* Fe9Ga7 (space group Cmmm): LDA, by the generalised Bloch theorem period of the spin spiral, by the generalised Bloch theorem 10 Å
* tetragonal BaCaCl<sub>4</sub>F<sub>16</sub> (space group P422): r²SCAN+rVV10 net moment 0.00 μB per atom
* SnGeSb2 (space group Cm), no spin: r²SCAN+rVV10 volume 30.5 Å³ per atom
* monoclinic Mn<sub>2</sub>InCrS<sub>6</sub> (space group C2/m): r²SCAN+rVV10 volume 19.3 Å³ per atom
* hexagonal CaCo<sub>2</sub>Zn<sub>3</sub> (space group P6/mmm): r²SCAN largest atomic moment 1.59 μB, magnetisation 0.00 T, size of the spin polarisation at Fermi level 0.00 %, lead of parallel spins over the best other order -17 meV per magnetic atom
* triclinic Cu<sub>2</sub>Ti<sub>2</sub>O<sub>5</sub> (space group P-1): r²SCAN energy of formation -2.29 eV per atom
* triclinic Ga<sub>2</sub>TaSe<sub>5</sub> (space group P1): r²SCAN+rVV10 largest atomic moment 0.26 μB, magnetisation 0.00 T, size of the spin polarisation at Fermi level 0.00 %, lead of parallel spins over the best other order -19 meV per magnetic atom
* tetragonal GaSbO<sub>4</sub> (space group I4<sub>1</sub>md): r²SCAN+rVV10 net moment 0.00 μB per atom
* vaterite-type YBO<sub>3</sub> (space group C2/c): r²SCAN+rVV10 density 4.53 g/cm³, cohesive energy 7.27 eV/atom
* triclinic La<sub>3</sub>ZrN<sub>4</sub> (space group P-1): r²SCAN density 6.93 g/cm³, energy above competing phases 32 meV/atom, cohesive energy 6.19 eV/atom, states at Fermi level 0.22 per eV per atom
* monoclinic Sm<sub>2</sub>O<sub>3</sub> (space group C2/m): r²SCAN density 7.74 g/cm³ [measured: density 7.43 g/cm³ (monoclinic)]
* tetragonal Co<sub>2</sub>IrO<sub>4</sub> (space group P-4m2): r²SCAN+U volume 11.0 Å³ per atom